Computed values

| Crystal | Space group | System | Theory | Result |
|---|---|---|---|---|
| nickel (Ni) | - | (110)-oriented surface, 9.8 Å film | PBEsol | mean nearest-neighbour distance 2.382 Å; geometric slab thickness excluding atomic radii 8.368 Å; separation of the closest pair of atoms 2.353 Å |
| PtSnSe | P213 | (001) surface, 9.5 Å film | PBE | mean nearest-neighbour distance 2.523 Å; geometric slab thickness excluding atomic radii 7.936 Å; separation of the closest pair of atoms 2.435 Å |
| MoSTe | R3m | two-dimensional structure, 1 layer | PBE+D3(BJ) | mean nearest-neighbour distance 2.519 Å; thickness d from the bottommost to the topmost atom 3.391 Å; a-axis length 3.325 Å |
| AlAg(11-20) surface | P-6m2 | 5.8 Å film | PBEsol | mean nearest-neighbour distance 2.632 Å; geometric slab thickness excluding atomic radii 4.051 Å; separation of the closest pair of atoms 2.627 Å |
| GaInS$_{2}$(100) surface | Pmn2$_{1}$ | 5.7 Å film | PBEsol | mean nearest-neighbour distance 2.350 Å; geometric slab thickness excluding atomic radii 4.136 Å; separation of the closest pair of atoms 2.203 Å |
| GeSiO$_{4}$(010) surface | Cmmm | 12.3 Å film | PBEsol | mean nearest-neighbour distance 1.797 Å; geometric slab thickness excluding atomic radii 11.63 Å; separation of the closest pair of atoms 1.699 Å |
| GaInS$_{3}$(10-10) surface | R32 | 7.4 Å film | PBE | mean nearest-neighbour distance 2.380 Å; geometric slab thickness excluding atomic radii 7.450 Å; separation of the closest pair of atoms 2.265 Å |
| bismuth oxytelluride (Bi$_{2}$O$_{2}$Te) | I4/mmm | (101)-oriented surface, 7.7 Å film | PBE | mean nearest-neighbour distance 2.377 Å; geometric slab thickness excluding atomic radii 5.934 Å; separation of the closest pair of atoms 2.190 Å |
| diplatinum silicide (Pt$_{2}$Si) | I4/mmm | (100)-oriented surface, 5.9 Å film | PBEsol | mean nearest-neighbour distance 2.419 Å; geometric slab thickness excluding atomic radii 3.930 Å; separation of the closest pair of atoms 2.409 Å |
| GaIn$_{2}$As$_{2}$Sb(11-20) surface | P3m1 | 8.6 Å film | PBEsol | mean nearest-neighbour distance 2.573 Å; geometric slab thickness excluding atomic radii 7.705 Å; separation of the closest pair of atoms 2.432 Å |
| ZnMgSe$_{2}$(11-20) surface | P3m1 | 8.3 Å film | PBE | mean nearest-neighbour distance 2.465 Å; geometric slab thickness excluding atomic radii 6.725 Å; separation of the closest pair of atoms 2.397 Å |
| B2 FeCo(110) surface | - | 9.9 Å film | PBEsol | mean nearest-neighbour distance 2.387 Å; geometric slab thickness excluding atomic radii 7.971 Å; separation of the closest pair of atoms 2.326 Å |
| ZnCuNi$_{2}$(110) surface | Fm-3m | 6.0 Å film | PBEsol | mean nearest-neighbour distance 2.402 Å; geometric slab thickness excluding atomic radii 4.120 Å; separation of the closest pair of atoms 2.369 Å |
| lithium hexafluoroplatinate(IV) (Li$_{2}$PtF$_{6}$) | P4$_{2}$/mnm | (001)-oriented surface, 13.7 Å film | PBEsol | mean nearest-neighbour distance 1.943 Å; geometric slab thickness excluding atomic radii 12.13 Å; separation of the closest pair of atoms 1.876 Å |
| In$_{3}$PAs$_{2}$(100) surface | Imm2 | 6.4 Å film | PBEsol | mean nearest-neighbour distance 2.568 Å; geometric slab thickness excluding atomic radii 4.807 Å; separation of the closest pair of atoms 2.515 Å |
| Cu$_{5}$Ni(100) surface | C2/m | 6.1 Å film | r2SCAN | mean nearest-neighbour distance 2.480 Å; geometric slab thickness excluding atomic radii 4.129 Å; separation of the closest pair of atoms 2.446 Å |
| Ag | Fm-3m | (110) surface, 8.6 Å film | PBEsol | mean nearest-neighbour distance 2.805 Å; geometric slab thickness excluding atomic radii 7.008 Å; separation of the closest pair of atoms 2.804 Å |
| Zn$_{5}$S$_{4}$Te(100) surface | I-4m2 | 7.8 Å film | PBEsol | mean nearest-neighbour distance 2.308 Å; separation of the closest pair of atoms 2.258 Å |
| LaSbOSe$_{2}$(100) surface | P4/nmm | 6.1 Å film | PBE | mean nearest-neighbour distance 2.521 Å; geometric slab thickness excluding atomic radii 4.020 Å; separation of the closest pair of atoms 2.287 Å |
| MoZrN$_{2}$(11-20) surface | P-6m2 | 4.5 Å film | PBEsol | mean nearest-neighbour distance 2.039 Å; geometric slab thickness excluding atomic radii 3.033 Å; separation of the closest pair of atoms 2.008 Å |
| CuAuPtRu(110) surface | Pmm2 | 4.5 Å film | PBE | mean nearest-neighbour distance 2.597 Å; geometric slab thickness excluding atomic radii 2.565 Å; separation of the closest pair of atoms 2.392 Å |
| Zn$_{4}$ScNaN$_{4}$(100) surface | P2/m | 5.8 Å film | PBEsol | mean nearest-neighbour distance 2.045 Å; geometric slab thickness excluding atomic radii 4.086 Å; separation of the closest pair of atoms 1.932 Å |
| Ga$_{2}$InPSb$_{2}$(11-20) surface | P3m1 | 8.7 Å film | PBE | mean nearest-neighbour distance 2.561 Å; geometric slab thickness excluding atomic radii 7.732 Å; separation of the closest pair of atoms 2.347 Å |
| VScAs$_{2}$Cl$_{2}$ | Pm | two-dimensional structure, 1 layer | PBE+D3(BJ) | mean nearest-neighbour distance 2.406 Å; thickness d from the bottommost to the topmost atom 3.697 Å; a-axis length 3.299 Å; lattice constant b 6.172 Å |